Computed values

When Sc_Hf–Al_Hf in orthorhombic HfO2 (#29) (charge -1, spin 1/2, about C1 symmetry, nucleus: Hf with 7 O at 2.06 to 2.33 Å, 3.61 Å from the atom with the most spin) is calculated with hybrid DFT (HSE06) (remark: this charge is never the stable one; the electron may be partly the host's own; the isotropic part lacks core polarization), the isotropic hyperfine coupling constant of ¹⁷⁷Hf is -3.40 MHz and the ¹⁷⁷Hf anisotropic hyperfine parameter b (A∥ = a + 2b) is 0.28 MHz.